First-principles data

DD-PBE0 on HSE06 geometries predicts that Bi replacing Zr in monoclinic zirconia (charge 0, spin 1/2, about C1 symmetry, nucleus: Zr with 7 O at 2.05 to 2.28 Å, 3.95 Å from the atom with the most spin) (remark: this charge is never the stable one) has an e²qQ/h (⁹¹Zr) of -23.5 MHz and a spin density integrated over the atom's Voronoi cell of 0.007 electrons.